First-principles data

compound & space group & case & functional & remark & result \\
\hline
SrMg4 & I4/m & (110) surface, 15.2 Å film & DFT-r2SCAN & - & avg. NN distance r_NN 3.087 angstrom; film thickness measured between the outermost atomic centers 13.69 angstrom; shortest interatomic distance 2.907 angstrom \\
Ti₂PtAl₃ & P6₃/mmc & neutral Ti-on-Al antisite, relative to the pure elements, supercell of 36 atoms & BEEF-vdW & doubtful: it includes the strain energy of another functional's geometry & formation energy 0.79 eV \\
Zn6SSe2Te3 & P3m1 & neutral Zn vacancy (site 1 of 6), 36-atom cell & PBE0 & doubtful: the moment doesn't fit the electron count, so bands are partly filled on this k-mesh & calculated widest band gap in the vicinity of the Fermi level 0.720 eV; calculated E_LUMO − E_HOMO 0.000 eV; total spin magnetic moment of the cell 1 μB; maximum local spin moment 0.099 μB \\
NaBaHgBi & F-43m & neutral Hg vacancy, 32-atom cell & B1WC & - & calculated widest band gap in the vicinity of the Fermi level 1.281 eV; calculated E_LUMO − E_HOMO 1.281 eV \\
SrAuAs & P-6m2 & - & optB86b-vdW & - & density of states N(E) averaged over approximately E_F ± 0.4 eV 0.176 states/eV per atom \\
Y₃Fe₈Ni & R3̄m & - & DFT (LDA) & - & density of states N(E) averaged over approximately E_F ± 0.4 eV 0.931 states/eV per atom; spin polarisation of the electronic states near the Fermi level -46.99 %; maximum local spin moment 2.450 μB \\
YIn₃ & C2/m & neutral In-on-Y antisite (site 2 of 2), 36-atom cell, In-rich growth conditions & DFT-HSE06 & doubtful: it includes the strain energy of another functional's geometry & formation energy 0.57 eV \\
Fe₂Ge(101̄0) slab & P6̄2m & d_slab = 5.7 Å & DFT-r2SCAN & - & calculated band-gap energy 0.00 eV \\
BaNiO₃ & P6₃mc & Nb incorporated on the Ni sublattice, sublattice concentration 1/6 & RS-DDH & - & total spin magnetic moment of the cell 1 μB; maximum local spin moment 1.057 μB \\
SrCuInS3 & Cmcm & neutral Sr vacancy, 36-atom cell, from the pure elements & DFT-r2SCAN & doubtful: it includes the strain energy of another functional's geometry & formation energy 5.61 eV \\
ordered La₂Br₂.₅Cl₀.₅(010) slab & C2/m & d_slab = 8.0 Å & DFT-PBEsol & - & calculated band-gap energy 0.00 eV \\
ordered Ga₀.₄Al₀.₆P(112̄0) slab & R3m & d_slab = 7.7 Å & DFT-PBEsol & - & ionization energy 5.60 eV \\
Ba₂CuF₆ & Cmce & neutral F vacancy (12-fold site), 36-atom supercell & DFT-PBEsol & - & total spin magnetic moment of the cell 3 μB; maximum local spin moment 0.586 μB \\
KTlCu2Cl4 & I222 & (010) surface, 14.7 Å film & DFT-PBEsol & - & γ_surf 0.15 J/m^2 \\
Cd3Zn4S7 & Cm & neutral S interstitial, 28-atom cell & DFT-r2SCAN & - & calculated widest band gap in the vicinity of the Fermi level 1.915 eV; calculated E_LUMO − E_HOMO 1.915 eV \\
Mn₂Fe₄Ni(112̄0) slab & R3̄m & d_slab = 4.8 Å & DFT-r2SCAN & doubtful & γ_surf 0.37 J/m^2 \\
MoVSe₄ & Pm & 2D form, 2 monolayers & r²SCAN+D3(BJ) & - & cleaving energy 0.52 J/m^2 \\
BaNiSnGe2 & I4mm & Co substituting for Ni, 1 in 5 & DFT-PBEsol & - & density of states N(E) averaged over approximately E_F ± 0.4 eV 0.413 states/eV per atom \\
In7GaSe8 & R3m & - & PET-MAD-S 1.6+D3(BJ) (machine-learned potential) & - & compression modulus 30 GPa \\
RhPdNiAl & F-43m & (110) surface, 8.4 Å film & HSE12s & - & net magnetization 0.41 μB per atom \\
Co₄InSe₈ & F4̄3m & Bi incorporated on the In sublattice, sublattice concentration 1/4 & rMS-RPBEl & doubtful: it includes the strain energy of another functional's geometry & energy of substitution 1.10 eV \\
PdNiSn₄(101) slab & P4/mmm & d_slab = 11.0 Å & HISS & doubtful: it includes the strain energy of another functional's geometry & γ_surf 0.66 J/m^2 \\
CaPd2P2 & P2/m & neutral P-on-Pd antisite (site 2 of 2), 30-atom cell, from the pure elements & DFT-PBEsol & - & formation energy 2.10 eV \\
K₂MgGeSe₄ & - & (100)-oriented slab, about 12 Å thick, orientation given in the ordered crystal's axes, with tellurium in place of the outermost selenium & DFT-PBEsol & - & EA 4.06 eV \\
BaFe₂H₆ & - & (101̄1)-oriented slab, about 9 Å thick, orientation given in the ordered crystal's axes, with chlorine in place of the outermost hydrogen & DFT-PBEsol & doubtful: the cells may differ in a second way, such as a distortion that only some of them made, so their differences needn't come from the stated change & vacuum work function 4.70 eV \\
HfNb₂Ga₂(100) slab & P4/mbm & d_slab = 10.5 Å & DFT-r2SCAN & - & density of states N(E) averaged over approximately E_F ± 0.2 eV 0.930 states/eV per atom \\
AsSe₂ & C2/m & 2D form, 1L & rVV10 & - & harmonic mean of the directional hole effective masses 0.279 mₑ \\
BeAgVO₄ & I4̄ & neutral Be-on-Ag antisite, 35-atom supercell & TASK & - & total spin magnetic moment of the cell 1 μB; maximum local spin moment 0.306 μB \\
ordered PbS₀.₂Se₀.₆Te₀.₂(010) slab & Cm & d_slab = 4.3 Å & DFT-PBEsol & - & ionization energy 4.64 eV \\
ScZrGa4 & F-43m & - & DFT (LDA) & - & density of states N(E) averaged over approximately E_F ± 0.4 eV 0.423 states/eV per atom \\
CoPS(100) slab & Pca2₁ & d_slab = 8.0 Å & HSE12s & doubtful: it includes the strain energy of another functional's geometry & γ_surf 1.44 J/m^2 \\
Sc₄ZrNi₂Bi & Fmmm & - & DFT-PBEsol & - & density of states N(E) averaged over approximately E_F ± 0.4 eV 1.107 states/eV per atom \\